First-principles data

Crystal  System  Method  Remark  Quadrupole coupling C_Q of ⁷¹Ga [MHz]
a-InGaZnO4 at a low density of 5.24 g/cm³  Ga atom (bonded to 4 O at 1.82 to 1.88 Å) (the lower in coupling of 2 such), defect-free, quenched sample 3  HSE06 on r2SCAN geometries  such values missed their lab check; a learned potential made the glass  14.9